silicon-doped BAs containing 25 mol% BP, with a dopant concentration of 10^17.44 cm⁻³, grown at 900 °C and anion share 0 by HSE (25% exact exchange, 33% in cubic BN) defect energies in mass action -> log10 of the p-type carrier density in 1/cm³ 17.34, log₁₀ of the concentration of compensating charges in cm⁻³ 13.29, dopant supersaturation -0.525 eV
K3YSi2O7 in P63/mmc, hexagonal by PBEsol, at the ground state's structure -> Ce(III) 5d level depth below E_C (est.) -0.12 eV
SrZnF4 in I41/amd by r²SCAN -> E_form -3.3 eV/atom
Sc3TiGeAs3 in Pm-3m, (100) surface by r2SCAN+rVV10 -> surface energy per unit area 0.9 J m-2
Ca2IrGaC6 in R3m, rhombohedral by r²SCAN -> net magnetic moment μ 0.0 μB per atom
LiNbO2 in P63/mmc, hexagonal by r²SCAN -> net magnetic moment μ 0.0 μB per atom
Rh3In5Sn2 in Fmmm, orthorhombic by r²SCAN -> crystallographic density D_x 8.95 g/cc, energy above the convex hull of competing phases 2 meV atom⁻¹, cohesive energy E_c 3.92 eV/atom, DOS at E_F 0.42 per eV per atom
Ba2Pt in Pnnm, (101) surface by PBE -> work function 2.3 eV
PbGe3O6 in P-3, (0001) surface by HSE06, with the vacuum from r2SCAN+rVV10 -> ionization energy I from DFT-HSE06 4.25 eV, HSE06 electron affinity of the most stable surface 1.16 eV
Lu4C2PI in P-6m2, hexagonal by r2SCAN+rVV10, with faces that a learned potential relaxed and DFT didn't -> E_f (5 nm NP, from slabs relaxed by MLIP, not DFT) -0.867 eV/atom
AlAsO4 in I41md, tetragonal by r2SCAN+rVV10 -> net magnetic moment μ 0.0 μB per atom
Rb4In2O3 in C2/m, monoclinic by optB86b-vdW -> crystallographic density D_x 4.46 g/cc, energy above the convex hull of competing phases -6 meV atom⁻¹